Relaxed structures from a DFT study of these cases, among others:
- the reaction Ga* + F* + HI(g) → GaI* + HF(g) at the added Ga atom (originally bonded to 6 F) on GaF3(01-12) with one added GaF3 unit
- the reaction GaI* + 2 F* → GaF2I(g) at the added Ga atom (originally bonded to 6 F) on GaF3(01-12) with one added GaF3 unit
- the reaction Ga* + 3 F* → GaF3(g) at the added Ga atom (originally bonded to 6 F) on GaF3(01-12) with one added GaF3 unit
- the reaction Ga* + 3 F* + HI(g) → GaF2I(g) + HF(g) at the added Ga atom (originally bonded to 6 F) on GaF3(01-12) with one added GaF3 unit
- the etch reaction GaF3(s) + HI(g) → GaF2I(g) + HF(g) of bulk GaF3 (R-3c)
- gaseous GaF2I
- the reaction Ga* + F* + SiI4(g) → GaI* + SiFI3(g) at the added Ga atom (originally bonded to 6 F) on GaF3(01-12) with one added GaF3 unit
- the reaction Ga* + 3 F* + SiI4(g) → GaF2I(g) + SiFI3(g) at the added Ga atom (originally bonded to 6 F) on GaF3(01-12) with one added GaF3 unit

They can include metastable forms and reference structures, such as a clean host or a free molecule. Learned potentials proposed many of the starting structures, and made any amorphous part.

A slab (F146Ga49I), relaxed in r2SCAN+rVV10 with the first 56 atoms held:
196
Lattice="14.2072 0 0 0.9766 14.1736 0 0 0 32.5" pbc="T T F"
F 6.819 0.623 6
F 13.922 0.623 6
F 3.511 4.167 6.001
F 10.614 4.166 6
F 7.306 7.71 6
F 14.411 7.71 6.001
F 3.999 11.253 6.001
F 11.103 11.253 6
F 2.131 0.551 7.268
F 9.235 0.551 7.268
F 4.355 1.89 7.332
F 11.459 1.89 7.331
F 5.927 4.095 7.269
F 13.031 4.095 7.268
F 1.047 5.433 7.332
F 8.151 5.433 7.331
F 2.62 7.638 7.269
F 9.723 7.638 7.268
F 4.843 8.977 7.332
F 11.947 8.977 7.331
F 6.415 11.182 7.269
F 13.519 11.181 7.269
F 1.536 12.52 7.332
F 8.639 12.52 7.331
Ga 0.254 0.226 7.605
Ga 7.357 0.226 7.605
Ga 4.05 3.77 7.606
Ga 11.153 3.77 7.605
Ga 0.742 7.313 7.606
Ga 7.846 7.313 7.605
Ga 4.538 10.857 7.606
Ga 11.642 10.857 7.605
Ga 3.792 0.278 8.02
Ga 10.896 0.278 8.02
Ga 0.484 3.821 8.02
Ga 7.588 3.821 8.02
Ga 4.28 7.365 8.02
Ga 11.384 7.365 8.02
Ga 0.973 10.908 8.02
Ga 8.076 10.908 8.02
F 7.137 2.047 8.249
F 14.241 2.047 8.249
F 2.252 3.317 8.225
F 9.355 3.317 8.225
F 3.829 5.591 8.25
F 10.933 5.591 8.249
F 6.048 6.86 8.226
F 13.151 6.86 8.225
F 7.626 9.134 8.249
F 14.729 9.134 8.25
F 2.74 10.403 8.226
F 9.844 10.403 8.225
F 4.318 12.678 8.249
F 11.421 12.678 8.249
F 6.536 13.947 8.225
F 13.639 13.947 8.225
F 4.573 3.449 9.468
F 11.668 3.444 9.465
F 1.253 6.99 9.476
F 8.351 6.997 9.468
F 5.071 10.532 9.46
F 12.142 10.563 9.499
F 1.747 14.077 9.467
F 8.852 14.085 9.468
F 3.413 0.879 9.709
F 10.528 0.863 9.717
F 7.215 4.424 9.71
F 14.325 4.399 9.717
F 3.938 7.967 9.714
F 11.005 7.982 9.693
F 7.72 11.515 9.712
F 14.787 11.522 9.696
F 2.958 11.516 10.809
F 5.761 0.891 10.855
F 12.872 0.884 10.88
F 1.015 2.22 10.906
F 8.114 2.248 10.877
F 2.466 4.409 10.866
F 9.563 4.434 10.87
F 4.844 5.78 10.887
F 11.912 5.774 10.853
F 6.268 7.996 10.914
F 13.37 7.954 10.924
F 1.517 9.312 10.863
F 8.6 9.337 10.881
F 10.065 11.537 10.925
F 5.3 12.874 10.871
F 12.404 12.866 10.929
Ga 0.463 0.449 11.226
Ga 7.564 0.474 11.222
Ga 4.271 4.01 11.223
Ga 11.369 4.004 11.222
Ga 0.984 7.525 11.25
Ga 8.063 7.558 11.229
Ga 4.752 11.095 11.209
Ga 11.866 11.093 11.297
Ga 11.604 7.553 11.437
Ga 1.213 11.089 11.427
Ga 4.022 0.471 11.477
Ga 11.121 0.47 11.495
Ga 0.721 3.995 11.492
Ga 7.819 4.023 11.478
Ga 4.526 7.555 11.494
Ga 8.311 11.114 11.486
F 2.216 0.034 11.825
F 9.306 0.06 11.837
F 3.735 2.297 11.844
F 10.821 2.302 11.834
F 6.015 3.589 11.833
F 13.114 3.574 11.826
F 0.423 5.806 11.843
F 7.512 5.849 11.843
F 2.749 7.073 11.792
F 9.795 7.115 11.784
F 4.214 9.389 11.842
F 11.299 9.369 11.818
F 13.637 10.646 11.83
F 6.497 10.684 11.822
F 0.917 12.916 11.831
F 7.997 12.943 11.839
F 0.096 1.028 13.031
F 7.171 1.123 12.987
F 3.901 4.642 12.997
F 11.006 4.632 13.001
F 0.767 8.075 13.008
F 7.812 8.191 13.037
F 4.381 11.743 12.978
F 11.583 11.66 13.096
F 4.549 0.129 13.241
F 11.654 0.163 13.249
F 1.268 3.639 13.248
F 8.354 3.682 13.239
F 11.9 7.147 13.216
F 8.838 10.783 13.238
F 1.848 10.875 13.161
F 5.04 7.242 13.27
F 2.431 0.963 14.426
F 9.534 1.078 14.428
F 13.385 4.5 14.426
F 8.673 6.002 14.422
F 12.262 9.438 14.353
F 6.737 11.68 14.417
F 13.909 11.826 14.422
F 4.829 2.437 14.49
F 11.935 2.437 14.487
F 6.262 4.567 14.466
F 1.692 5.932 14.496
F 5.338 9.535 14.507
F 9.098 13.111 14.486
F 2.967 8.196 14.552
Ga 0.631 0.72 14.746
Ga 7.741 0.732 14.681
Ga 4.458 4.243 14.692
Ga 11.585 4.237 14.692
Ga 4.944 11.323 14.668
Ga 1.206 7.707 14.836
Ga 8.27 7.775 14.76
F 13.688 7.038 14.924
F 14.794 9.536 14.912
Ga 12.115 11.281 14.869
F 1.985 13.064 14.91
Ga 1.414 11.252 14.981
Ga 4.243 0.671 15.089
Ga 11.314 0.691 15.101
Ga 0.99 4.237 15.095
Ga 8.077 4.244 15.08
Ga 11.958 7.702 15.052
Ga 4.76 7.77 15.136
F 10.093 8.042 15.107
Ga 8.537 11.341 15.087
F 3.258 10.86 15.33
F 6.1 0.279 15.391
F 13.186 0.3 15.437
F 2.835 3.762 15.413
F 9.93 3.819 15.377
F 6.62 7.306 15.398
F 8.041 9.484 15.402
F 10.352 10.887 15.378
F 4.78 12.979 15.447
F 11.829 13.055 15.406
F 0.538 2.387 15.494
F 7.598 2.406 15.453
F 4.312 5.917 15.459
F 11.471 5.896 15.534
F 12.806 10.779 16.542
F 3.829 1.208 16.691
F 10.95 1.29 16.698
F 0.569 4.826 16.679
F 7.758 4.872 16.673
F 1.055 8.073 16.701
F 12.506 8.3 16.724
F 8.124 11.882 16.691
F 4.482 8.337 16.757
F 1.095 10.973 16.788
Ga 14.038 9.481 17.254
I 13.993 9.489 19.687

A slab (F146Ga49I), relaxed in r2SCAN+rVV10 with the first 56 atoms held:
196
Lattice="14.2072 0 0 0.9766 14.1736 0 0 0 32.5" pbc="T T F"
F 6.819 0.623 6
F 13.922 0.623 6
F 3.511 4.167 6.001
F 10.614 4.166 6
F 7.306 7.71 6
F 14.411 7.71 6.001
F 3.999 11.253 6.001
F 11.103 11.253 6
F 2.131 0.551 7.268
F 9.235 0.551 7.268
F 4.355 1.89 7.332
F 11.459 1.89 7.331
F 5.927 4.095 7.269
F 13.031 4.095 7.268
F 1.047 5.433 7.332
F 8.151 5.433 7.331
F 2.62 7.638 7.269
F 9.723 7.638 7.268
F 4.843 8.977 7.332
F 11.947 8.977 7.331
F 6.415 11.182 7.269
F 13.519 11.181 7.269
F 1.536 12.52 7.332
F 8.639 12.52 7.331
Ga 0.254 0.226 7.605
Ga 7.357 0.226 7.605
Ga 4.05 3.77 7.606
Ga 11.153 3.77 7.605
Ga 0.742 7.313 7.606
Ga 7.846 7.313 7.605
Ga 4.538 10.857 7.606
Ga 11.642 10.857 7.605
Ga 3.792 0.278 8.02
Ga 10.896 0.278 8.02
Ga 0.484 3.821 8.02
Ga 7.588 3.821 8.02
Ga 4.28 7.365 8.02
Ga 11.384 7.365 8.02
Ga 0.973 10.908 8.02
Ga 8.076 10.908 8.02
F 7.137 2.047 8.249
F 14.241 2.047 8.249
F 2.252 3.317 8.225
F 9.355 3.317 8.225
F 3.829 5.591 8.25
F 10.933 5.591 8.249
F 6.048 6.86 8.226
F 13.151 6.86 8.225
F 7.626 9.134 8.249
F 14.729 9.134 8.25
F 2.74 10.403 8.226
F 9.844 10.403 8.225
F 4.318 12.678 8.249
F 11.421 12.678 8.249
F 6.536 13.947 8.225
F 13.639 13.947 8.225
F 4.576 3.441 9.463
F 11.67 3.449 9.466
F 1.245 7.001 9.49
F 8.363 6.996 9.466
F 5.064 10.532 9.462
F 12.143 10.561 9.494
F 1.747 14.07 9.464
F 8.851 14.085 9.467
F 3.409 0.877 9.709
F 10.521 0.873 9.712
F 7.216 4.428 9.709
F 14.321 4.402 9.714
F 3.935 7.97 9.711
F 11.02 7.977 9.701
F 7.707 11.519 9.707
F 14.793 11.509 9.703
F 2.95 11.508 10.825
F 5.755 0.89 10.851
F 12.869 0.886 10.868
F 1.011 2.215 10.887
F 8.113 2.253 10.874
F 2.466 4.403 10.859
F 9.566 4.443 10.868
F 4.847 5.774 10.868
F 11.919 5.783 10.863
F 6.277 7.994 10.89
F 13.381 7.962 10.949
F 1.516 9.307 10.9
F 8.601 9.342 10.872
F 10.056 11.539 10.907
F 5.29 12.868 10.879
F 12.398 12.874 10.916
Ga 0.458 0.446 11.219
Ga 7.561 0.479 11.219
Ga 4.272 4.007 11.214
Ga 11.371 4.013 11.222
Ga 8.073 7.562 11.224
Ga 4.745 11.089 11.215
Ga 0.99 7.521 11.281
Ga 11.857 11.1 11.282
Ga 1.205 11.086 11.448
Ga 4.017 0.468 11.476
Ga 11.116 0.479 11.485
Ga 0.721 3.987 11.481
Ga 7.822 4.027 11.477
Ga 4.537 7.549 11.48
Ga 11.616 7.561 11.455
Ga 8.303 11.119 11.476
F 2.211 0.035 11.823
F 9.303 0.065 11.832
F 3.736 2.295 11.843
F 10.818 2.313 11.829
F 6.018 3.592 11.831
F 13.113 3.574 11.825
F 0.428 5.795 11.848
F 7.521 5.854 11.841
F 2.762 7.064 11.794
F 9.806 7.128 11.802
F 4.222 9.378 11.844
F 11.296 9.378 11.823
F 6.491 10.685 11.82
F 13.623 10.653 11.83
F 0.912 12.916 11.835
F 7.992 12.948 11.833
F 0.09 1.028 13.02
F 7.162 1.132 12.981
F 3.903 4.642 12.985
F 11.012 4.654 13.001
F 7.811 8.201 13.025
F 4.355 11.73 12.988
F 0.774 8.048 13.058
F 11.554 11.685 13.07
F 4.542 0.119 13.241
F 11.657 0.189 13.235
F 1.262 3.593 13.231
F 8.362 3.688 13.237
F 5.104 7.217 13.234
F 11.954 7.176 13.237
F 8.813 10.791 13.23
F 1.815 10.862 13.193
F 2.424 0.953 14.424
F 9.526 1.106 14.405
F 13.395 4.532 14.431
F 1.681 5.875 14.424
F 8.692 6.012 14.419
F 3.034 8.155 14.444
F 12.312 9.479 14.365
F 6.709 11.686 14.419
F 13.885 11.785 14.414
F 4.84 2.427 14.47
F 11.941 2.47 14.485
F 6.269 4.567 14.455
F 5.334 9.54 14.497
F 9.083 13.123 14.476
Ga 0.621 0.702 14.733
Ga 7.736 0.744 14.675
Ga 4.468 4.229 14.674
Ga 11.592 4.274 14.694
Ga 8.29 7.787 14.741
Ga 4.914 11.321 14.679
Ga 12.073 11.321 14.841
Ga 1.285 7.655 14.874
F 1.974 13.052 14.892
F 13.711 7.09 15.037
F 0.687 9.485 15.042
Ga 1.386 11.247 15.023
Ga 4.239 0.667 15.084
Ga 11.306 0.726 15.084
Ga 0.999 4.199 15.066
Ga 8.085 4.253 15.077
Ga 4.798 7.753 15.086
Ga 11.98 7.754 15.077
F 10.109 8.077 15.055
Ga 8.509 11.353 15.078
F 10.319 10.891 15.337
F 6.096 0.285 15.389
F 13.169 0.293 15.418
F 2.847 3.74 15.395
F 9.938 3.844 15.38
F 4.311 5.906 15.437
F 6.643 7.295 15.377
F 8.032 9.486 15.398
F 3.233 10.851 15.376
F 11.789 13.096 15.356
F 0.526 2.367 15.483
F 7.599 2.416 15.453
F 11.482 5.933 15.538
F 4.759 12.978 15.454
F 12.665 10.909 16.565
F 3.829 1.22 16.682
F 10.941 1.314 16.685
F 0.62 4.767 16.673
F 7.753 4.883 16.667
F 4.525 8.297 16.722
F 8.104 11.893 16.684
F 12.392 8.416 16.767
F 0.947 11.146 16.823
Ga 13.836 9.702 17.406
I 1.429 7.823 17.539
F 13.473 10.046 19.059

A slab (F146Ga49I), relaxed in r2SCAN+rVV10 with the first 56 atoms held:
196
Lattice="14.2072 0 0 0.9766 14.1736 0 0 0 32.5" pbc="T T F"
F 6.819 0.623 6
F 13.922 0.623 6
F 3.511 4.167 6.001
F 10.614 4.166 6
F 7.306 7.71 6
F 14.411 7.71 6.001
F 3.999 11.253 6.001
F 11.103 11.253 6
F 2.131 0.551 7.268
F 9.235 0.551 7.268
F 4.355 1.89 7.332
F 11.459 1.89 7.331
F 5.927 4.095 7.269
F 13.031 4.095 7.268
F 1.047 5.433 7.332
F 8.151 5.433 7.331
F 2.62 7.638 7.269
F 9.723 7.638 7.268
F 4.843 8.977 7.332
F 11.947 8.977 7.331
F 6.415 11.182 7.269
F 13.519 11.181 7.269
F 1.536 12.52 7.332
F 8.639 12.52 7.331
Ga 0.254 0.226 7.605
Ga 7.357 0.226 7.605
Ga 4.05 3.77 7.606
Ga 11.153 3.77 7.605
Ga 0.742 7.313 7.606
Ga 7.846 7.313 7.605
Ga 4.538 10.857 7.606
Ga 11.642 10.857 7.605
Ga 3.792 0.278 8.02
Ga 10.896 0.278 8.02
Ga 0.484 3.821 8.02
Ga 7.588 3.821 8.02
Ga 4.28 7.365 8.02
Ga 11.384 7.365 8.02
Ga 0.973 10.908 8.02
Ga 8.076 10.908 8.02
F 7.137 2.047 8.249
F 14.241 2.047 8.249
F 2.252 3.317 8.225
F 9.355 3.317 8.225
F 3.829 5.591 8.25
F 10.933 5.591 8.249
F 6.048 6.86 8.226
F 13.151 6.86 8.225
F 7.626 9.134 8.249
F 14.729 9.134 8.25
F 2.74 10.403 8.226
F 9.844 10.403 8.225
F 4.318 12.678 8.249
F 11.421 12.678 8.249
F 6.536 13.947 8.225
F 13.639 13.947 8.225
F 4.574 3.448 9.466
F 11.671 3.436 9.461
F 1.25 7.004 9.487
F 8.365 6.99 9.466
F 5.072 10.532 9.461
F 12.136 10.559 9.5
F 1.754 14.08 9.462
F 8.852 14.081 9.469
F 3.418 0.882 9.709
F 10.522 0.863 9.716
F 7.213 4.423 9.71
F 14.316 4.414 9.71
F 3.923 7.967 9.712
F 10.989 7.984 9.691
F 7.723 11.512 9.714
F 14.801 11.515 9.702
F 11.898 5.774 10.83
F 2.962 11.522 10.819
F 5.766 0.892 10.863
F 12.867 0.891 10.858
F 1.015 2.241 10.873
F 8.114 2.245 10.877
F 2.463 4.424 10.86
F 9.561 4.43 10.862
F 4.831 5.784 10.879
F 6.266 7.981 10.877
F 13.37 7.964 10.892
F 1.517 9.317 10.895
F 8.606 9.33 10.88
F 10.064 11.525 10.927
F 5.302 12.878 10.87
F 12.4 12.863 10.928
Ga 0.463 0.468 11.214
Ga 7.569 0.468 11.223
Ga 4.266 4.013 11.217
Ga 11.366 4.002 11.211
Ga 8.064 7.555 11.218
Ga 4.755 11.099 11.21
Ga 0.973 7.545 11.271
Ga 11.867 11.087 11.3
Ga 11.611 7.551 11.42
Ga 4.023 0.474 11.479
Ga 11.127 0.468 11.489
Ga 0.718 4.009 11.479
Ga 7.818 4.018 11.478
Ga 4.522 7.559 11.485
Ga 1.215 11.105 11.451
Ga 8.313 11.107 11.489
F 2.214 0.057 11.828
F 9.313 0.058 11.838
F 3.734 2.304 11.84
F 10.826 2.301 11.834
F 6.013 3.597 11.834
F 13.111 3.592 11.827
F 0.417 5.821 11.84
F 7.525 5.847 11.841
F 2.737 7.101 11.819
F 9.804 7.136 11.822
F 4.228 9.39 11.843
F 11.311 9.356 11.838
F 13.633 10.644 11.817
F 6.503 10.682 11.821
F 0.911 12.938 11.82
F 8.006 12.936 11.846
F 0.096 1.115 12.985
F 7.196 1.113 12.991
F 3.896 4.648 12.989
F 10.998 4.639 12.986
F 7.733 8.192 13.008
F 4.405 11.741 12.978
F 0.681 8.08 13.056
F 11.559 11.639 13.098
F 4.556 0.137 13.239
F 11.668 0.151 13.241
F 1.251 3.67 13.242
F 8.354 3.68 13.239
F 12.067 7.112 13.168
F 5.069 7.231 13.247
F 1.832 10.845 13.172
F 8.831 10.755 13.246
F 13.885 11.765 14.341
F 2.473 1.064 14.449
F 12.358 9.423 14.385
F 9.567 1.047 14.458
F 4.858 2.443 14.477
F 11.963 2.433 14.458
F 6.265 4.575 14.471
F 13.368 4.569 14.467
F 1.607 5.965 14.504
F 8.639 5.993 14.451
F 2.991 8.169 14.461
F 5.357 9.527 14.533
F 6.754 11.662 14.458
F 2.063 13.119 14.503
F 9.126 13.08 14.483
Ga 0.669 0.738 14.678
Ga 7.772 0.703 14.68
Ga 4.461 4.236 14.678
Ga 11.573 4.218 14.67
Ga 8.223 7.772 14.711
F 10.066 8.084 14.743
Ga 4.953 11.331 14.675
Ga 1.22 7.768 14.854
Ga 12.15 11.272 14.862
Ga 11.888 7.692 14.963
Ga 1.437 11.367 15.004
Ga 4.269 0.681 15.093
Ga 11.372 0.666 15.098
Ga 0.98 4.239 15.094
Ga 8.07 4.22 15.09
Ga 4.753 7.767 15.104
F 0.785 9.577 15.103
Ga 8.569 11.314 15.094
F 13.665 7.202 15.194
F 3.295 10.872 15.332
F 6.126 0.256 15.377
F 13.245 0.259 15.384
F 7.61 2.382 15.444
F 2.828 3.774 15.391
F 9.929 3.796 15.371
F 4.293 5.912 15.434
F 6.596 7.306 15.412
F 8.068 9.452 15.437
F 10.393 10.849 15.372
F 4.788 13.006 15.435
F 11.87 13.034 15.426
F 0.508 2.398 15.453
F 11.398 5.91 15.457
F 12.818 10.736 16.583
F 3.911 1.242 16.701
F 11.039 1.3 16.687
F 0.606 4.793 16.708
F 7.755 4.825 16.692
F 4.392 8.263 16.741
F 1.152 11.736 16.691
F 8.19 11.852 16.707
F 11.925 8.245 16.767
Ga 13.262 9.279 17.639
I 1.261 8.04 17.67
F 12.634 9.641 19.199

A slab (F146Ga49I), relaxed in r2SCAN+rVV10 with the first 56 atoms held:
196
Lattice="14.2072 0 0 0.9766 14.1736 0 0 0 32.5" pbc="T T F"
F 6.819 0.623 6
F 13.922 0.623 6
F 3.511 4.167 6.001
F 10.614 4.166 6
F 7.306 7.71 6
F 14.411 7.71 6.001
F 3.999 11.253 6.001
F 11.103 11.253 6
F 2.131 0.551 7.268
F 9.235 0.551 7.268
F 4.355 1.89 7.332
F 11.459 1.89 7.331
F 5.927 4.095 7.269
F 13.031 4.095 7.268
F 1.047 5.433 7.332
F 8.151 5.433 7.331
F 2.62 7.638 7.269
F 9.723 7.638 7.268
F 4.843 8.977 7.332
F 11.947 8.977 7.331
F 6.415 11.182 7.269
F 13.519 11.181 7.269
F 1.536 12.52 7.332
F 8.639 12.52 7.331
Ga 0.254 0.226 7.605
Ga 7.357 0.226 7.605
Ga 4.05 3.77 7.606
Ga 11.153 3.77 7.605
Ga 0.742 7.313 7.606
Ga 7.846 7.313 7.605
Ga 4.538 10.857 7.606
Ga 11.642 10.857 7.605
Ga 3.792 0.278 8.02
Ga 10.896 0.278 8.02
Ga 0.484 3.821 8.02
Ga 7.588 3.821 8.02
Ga 4.28 7.365 8.02
Ga 11.384 7.365 8.02
Ga 0.973 10.908 8.02
Ga 8.076 10.908 8.02
F 7.137 2.047 8.249
F 14.241 2.047 8.249
F 2.252 3.317 8.225
F 9.355 3.317 8.225
F 3.829 5.591 8.25
F 10.933 5.591 8.249
F 6.048 6.86 8.226
F 13.151 6.86 8.225
F 7.626 9.134 8.249
F 14.729 9.134 8.25
F 2.74 10.403 8.226
F 9.844 10.403 8.225
F 4.318 12.678 8.249
F 11.421 12.678 8.249
F 6.536 13.947 8.225
F 13.639 13.947 8.225
F 4.573 3.448 9.466
F 11.671 3.436 9.461
F 1.25 7.004 9.486
F 8.365 6.989 9.466
F 5.072 10.533 9.461
F 12.136 10.558 9.5
F 1.754 14.081 9.462
F 8.852 14.081 9.469
F 3.419 0.882 9.71
F 10.521 0.863 9.716
F 7.213 4.423 9.71
F 14.316 4.415 9.71
F 3.923 7.967 9.712
F 10.988 7.985 9.69
F 7.723 11.511 9.714
F 14.801 11.516 9.701
F 11.897 5.774 10.828
F 2.963 11.523 10.82
F 5.767 0.892 10.864
F 12.867 0.891 10.857
F 1.016 2.242 10.872
F 8.114 2.245 10.878
F 2.463 4.425 10.861
F 9.56 4.43 10.862
F 4.83 5.784 10.88
F 6.265 7.981 10.877
F 13.37 7.965 10.889
F 1.517 9.317 10.894
F 8.606 9.33 10.88
F 10.064 11.524 10.927
F 5.302 12.878 10.87
F 12.4 12.863 10.927
Ga 0.464 0.469 11.213
Ga 7.57 0.467 11.223
Ga 4.266 4.014 11.217
Ga 11.366 4.002 11.211
Ga 8.064 7.555 11.218
Ga 4.755 11.1 11.21
Ga 0.973 7.546 11.27
Ga 11.867 11.087 11.299
Ga 11.611 7.551 11.418
Ga 4.023 0.474 11.479
Ga 11.127 0.467 11.488
Ga 0.718 4.01 11.48
Ga 7.818 4.017 11.478
Ga 4.522 7.56 11.485
Ga 1.216 11.106 11.45
Ga 8.313 11.107 11.49
F 2.214 0.058 11.828
F 9.314 0.058 11.838
F 3.734 2.304 11.84
F 10.826 2.3 11.834
F 6.013 3.597 11.834
F 13.111 3.593 11.827
F 0.417 5.823 11.84
F 7.526 5.847 11.841
F 2.736 7.102 11.82
F 9.804 7.136 11.822
F 4.228 9.39 11.843
F 11.311 9.355 11.837
F 13.633 10.644 11.815
F 6.503 10.682 11.822
F 0.911 12.939 11.819
F 8.006 12.936 11.846
F 0.096 1.118 12.983
F 7.198 1.111 12.993
F 3.896 4.648 12.99
F 10.997 4.639 12.985
F 7.729 8.192 13.007
F 4.408 11.74 12.98
F 0.678 8.083 13.056
F 11.559 11.639 13.096
F 4.556 0.137 13.239
F 11.669 0.15 13.24
F 1.25 3.674 13.243
F 8.354 3.679 13.239
F 12.073 7.11 13.163
F 5.066 7.232 13.248
F 1.833 10.843 13.17
F 8.829 10.754 13.248
F 13.887 11.765 14.334
F 12.363 9.422 14.38
F 9.569 1.045 14.461
F 2.474 1.067 14.45
F 4.858 2.444 14.477
F 11.962 2.432 14.458
F 6.265 4.574 14.472
F 13.366 4.57 14.469
F 1.603 5.968 14.51
F 8.638 5.992 14.453
F 2.988 8.169 14.465
F 5.356 9.526 14.537
F 6.756 11.66 14.47
F 2.067 13.121 14.488
F 9.127 13.077 14.487
Ga 0.67 0.738 14.675
Ga 7.773 0.701 14.681
Ga 4.461 4.236 14.678
Ga 11.572 4.217 14.669
Ga 8.221 7.77 14.709
F 10.065 8.085 14.72
Ga 4.953 11.332 14.678
Ga 1.215 7.772 14.853
Ga 12.154 11.27 14.859
Ga 11.884 7.692 14.955
Ga 1.439 11.372 15.001
Ga 4.27 0.682 15.094
Ga 11.375 0.664 15.097
Ga 0.979 4.239 15.097
Ga 8.069 4.219 15.091
Ga 4.751 7.766 15.106
F 0.791 9.581 15.108
Ga 8.574 11.31 15.099
F 13.662 7.206 15.198
F 3.295 10.873 15.333
F 6.126 0.255 15.378
F 13.248 0.256 15.38
F 7.61 2.38 15.444
F 2.828 3.775 15.392
F 9.929 3.794 15.372
F 4.293 5.911 15.435
F 6.594 7.306 15.412
F 8.072 9.448 15.441
F 10.399 10.843 15.369
F 4.787 13.008 15.434
F 11.872 13.031 15.425
F 0.507 2.398 15.451
F 11.395 5.911 15.451
F 12.825 10.735 16.579
F 3.914 1.245 16.702
F 11.048 1.294 16.689
F 0.603 4.789 16.711
F 7.755 4.822 16.694
F 4.386 8.258 16.744
F 1.155 11.763 16.682
F 8.209 11.842 16.716
F 11.907 8.247 16.758
Ga 13.236 9.275 17.645
I 1.24 8.047 17.683
F 12.574 9.643 19.188
